Relaxed structures from a DFT study of the reaction O-AlEt2* + O3 → O-AlEt(OOOEt)* (oxidant's insertion; following O-H* + AlEt3 → O-AlEt2* + C2H6; the grafted Al is bonded to one O and one OH of the surface) on α-cristobalite SiO2(101) with 4.9 single silanols per nm²

They can include metastable forms and reference structures, such as a clean host or a free molecule. Learned potentials proposed many of the starting structures, and made any amorphous part.

A slab (AlC4H25O67Si32), relaxed in r2SCAN+rVV10 with the first 40 atoms held:
129
Lattice="12.8567 0 0 -2.0524 12.6918 0 0 0 25" pbc="T T F"
H 7.08 2.814 6
H 3.353 5.987 6
H -0.375 9.16 6
H 8.755 12.333 6
H 1.73 0.184 6.474
H 10.859 3.357 6.474
H 7.132 6.53 6.474
H 3.405 9.703 6.474
O 5.86 1.102 7.332
O 2.133 4.275 7.332
O 11.262 7.448 7.332
O 7.535 10.621 7.332
Si 6.589 2.542 7.355
Si 2.862 5.715 7.355
Si -0.866 8.888 7.355
Si 8.264 12.061 7.355
Si 2.254 0.295 7.843
O 9.267 0.518 7.774
Si 11.383 3.467 7.843
O 5.539 3.691 7.774
Si 7.656 6.64 7.843
O 1.812 6.864 7.774
Si 3.929 9.813 7.843
O 10.941 10.037 7.774
O 0 2.816 7.898
O 9.129 5.989 7.898
O 5.402 9.162 7.898
O 1.675 12.335 7.898
Si 5.232 0.017 8.345
O 2.383 1.84 8.29
Si 1.505 3.19 8.345
O 11.512 5.013 8.29
Si 10.634 6.363 8.345
O 7.785 8.186 8.29
Si 6.907 9.536 8.345
O 4.058 11.358 8.29
O 7.806 2.577 8.414
O 4.078 5.75 8.414
O 0.351 8.923 8.414
O 9.481 12.096 8.414
Si 1.649 8.063 8.849
Si 9.106 1.719 8.854
O 10.406 2.675 8.865
Si 5.379 4.894 8.856
O 6.681 5.849 8.862
O 2.952 9.02 8.863
Si 10.782 11.237 8.856
O -0.777 12.197 8.862
O 5.211 0.672 9.821
O 1.511 3.834 9.821
O 10.641 7.007 9.823
O 6.948 10.187 9.817
O 1.453 7.456 10.332
O 8.924 1.145 10.36
O 5.203 4.351 10.369
O 10.611 10.653 10.353
O 5.451 8.529 11.198
Si 6.254 9.932 11.239
Si 4.516 0.467 11.263
O 0.033 2.207 11.262
Si 0.831 3.619 11.263
O 9.186 5.357 11.255
Si 9.965 6.78 11.264
O 1.669 11.754 11.262
O 5.222 11.143 11.544
O 3.558 1.705 11.63
O -0.185 4.84 11.573
O 8.945 7.99 11.594
Si 9.386 1.361 11.9
Si 5.647 4.579 11.913
Si 1.916 7.719 11.861
Si 11.072 10.882 11.894
O 3.39 7.112 12.13
O 10.853 0.773 12.191
O 7.114 3.969 12.195
O 2.045 9.291 12.158
O -0.326 10.276 12.193
O -1.685 12.457 12.231
O 9.459 2.923 12.283
O 5.774 6.148 12.291
O 5.729 0.465 12.353
Si 12.412 1.146 12.399
O 1.982 3.664 12.391
Si 8.668 4.326 12.4
O 11.121 6.813 12.395
Si 4.926 7.517 12.36
O 7.386 9.967 12.392
Si 1.232 10.673 12.411
Si 4.982 12.285 12.647
Si -0.405 5.953 12.731
Si 8.722 9.115 12.743
O 8.322 0.537 12.829
Si 3.306 2.819 12.797
O 0.863 6.951 12.824
O 9.986 10.116 12.824
O 4.583 3.818 12.855
O 5.144 8.283 13.793
O 1.617 11.258 13.836
O -0.186 1.798 13.866
O 8.939 5.002 13.86
H 9.866 5.017 14.141
O -0.767 5.229 14.146
O 4.566 11.455 14.054
H 0.728 1.767 14.189
O 2.945 2.163 14.217
H 6.018 8.17 14.191
O 8.365 8.405 14.163
H 4.969 10.575 14.163
H -0.307 4.413 14.369
H 8.789 7.566 14.369
H 3.629 1.625 14.698
H 6.889 2.15 14.759
Al 2.852 11.544 15.014
O 4.776 0.61 15.28
H 9.118 1.093 15.345
H 9.206 2.858 15.321
C 8.772 2.002 15.837
C 7.264 2.099 15.787
H 2.831 9.276 16.083
H 6.887 2.957 16.348
H 5.275 9.873 16.341
O 6.788 0.894 16.405
C 3.12 10.268 16.452
O 5.378 0.962 16.556
H 9.126 1.998 16.868
C 4.525 10.2 17.069
H 2.392 10.498 17.24
H 4.85 11.172 17.443
H 4.574 9.49 17.899

A slab (AlC4H25O67Si32), relaxed in r2SCAN+rVV10 with the first 40 atoms held:
129
Lattice="12.8567 0 0 -2.0524 12.6918 0 0 0 25" pbc="T T F"
H 7.08 2.814 6
H 3.353 5.987 6
H -0.375 9.16 6
H 8.755 12.333 6
H 1.73 0.184 6.474
H 10.859 3.357 6.474
H 7.132 6.53 6.474
H 3.405 9.703 6.474
O 5.86 1.102 7.332
O 2.133 4.275 7.332
O 11.262 7.448 7.332
O 7.535 10.621 7.332
Si 6.589 2.542 7.355
Si 2.862 5.715 7.355
Si -0.866 8.888 7.355
Si 8.264 12.061 7.355
Si 2.254 0.294 7.843
O 9.266 0.518 7.774
Si 11.383 3.467 7.843
O 5.539 3.691 7.774
Si 7.656 6.64 7.843
O 1.812 6.864 7.774
Si 3.929 9.813 7.843
O 10.942 10.037 7.774
O 0 2.816 7.898
O 9.129 5.989 7.898
O 5.402 9.162 7.898
O 1.675 12.335 7.898
Si 5.232 0.017 8.345
O 2.383 1.84 8.29
Si 1.505 3.19 8.345
O 11.512 5.013 8.29
Si 10.634 6.363 8.345
O 7.785 8.186 8.29
Si 6.907 9.536 8.345
O 4.058 11.358 8.29
O 7.806 2.577 8.414
O 4.078 5.75 8.414
O 0.351 8.923 8.414
O 9.48 12.096 8.414
Si 9.106 1.718 8.855
O 10.406 2.675 8.866
Si 5.379 4.894 8.856
O 6.681 5.849 8.862
Si 1.65 8.063 8.851
O 2.952 9.021 8.862
Si 10.782 11.237 8.855
O -0.778 12.197 8.862
O 5.214 0.678 9.818
O 1.507 3.833 9.822
O 10.639 7.005 9.825
O 6.948 10.194 9.813
O 1.465 7.46 10.336
O 10.605 10.65 10.35
O 8.924 1.14 10.36
O 5.204 4.351 10.369
O 5.452 8.532 11.188
Si 6.25 9.938 11.233
O 1.656 11.764 11.242
Si 4.51 0.472 11.257
O 0.016 2.221 11.27
Si 0.824 3.627 11.265
O 9.181 5.362 11.265
Si 9.962 6.784 11.267
O 5.215 11.145 11.539
O 3.556 1.713 11.625
O -0.18 4.857 11.574
O 8.946 7.998 11.593
Si 9.379 1.357 11.901
Si 5.645 4.581 11.913
Si 1.919 7.734 11.867
Si 11.067 10.887 11.889
O 10.845 0.771 12.201
O 7.109 3.97 12.202
O 3.392 7.134 12.158
O 2.044 9.309 12.153
O -0.332 10.28 12.187
O -1.689 12.463 12.215
O 9.452 2.921 12.276
O 5.772 6.152 12.285
O 5.718 0.462 12.352
Si 12.405 1.148 12.402
O 1.976 3.665 12.394
Si 8.665 4.324 12.406
O 11.118 6.82 12.399
Si 4.936 7.527 12.36
O 7.383 9.976 12.385
Si 1.224 10.687 12.398
Si 4.971 12.282 12.646
Si -0.403 5.968 12.734
Si 8.718 9.125 12.738
O 8.311 0.536 12.828
Si 3.303 2.824 12.795
O 0.862 6.97 12.826
O 9.982 10.125 12.825
O 4.578 3.825 12.854
O 5.184 8.3 13.785
O 1.604 11.291 13.815
O -0.186 1.784 13.873
O 8.937 4.986 13.871
O 4.55 11.442 14.049
H 9.865 5.004 14.15
H 4.935 10.55 14.137
H 0.73 1.76 14.189
O 2.944 2.163 14.215
O -0.761 5.247 14.151
H 6.075 8.204 14.154
O 8.346 8.418 14.158
H -0.268 4.46 14.403
H 8.791 7.598 14.391
H 3.631 1.635 14.699
H 6.909 2.139 14.8
Al 2.831 11.555 15.007
H 2.892 8.426 15.177
O 4.789 0.62 15.281
H 9.134 1.059 15.321
H 9.237 2.822 15.38
C 7.292 2.062 15.824
H 1.329 8.967 15.767
C 8.798 1.946 15.858
C 2.384 8.871 16.036
O 6.8 0.853 16.421
H 6.932 2.915 16.405
C 2.994 10.231 16.418
O 5.39 0.944 16.566
H 4.041 10.104 16.718
H 9.159 1.891 16.885
H 2.446 8.146 16.852
H 2.498 10.62 17.315
